Simulation summary

Within r²SCAN, Cu5Au6Ga [P2/m] is found to have a per-atom electron population of the occupied Ga(4p) states of 2.7 and a band center ε_4p − EF of occupied Ga states of -4.44 eV.